Computed values

Task: estimate the PBE result for Ba2Sn5Ge in Amm2 (remark: doubtful: it includes the strain energy of another functional's geometry).
Answer: alloy formation enthalpy from the P63/mmc parent compounds BaSn3 and BaGe3 19.75 meV/atom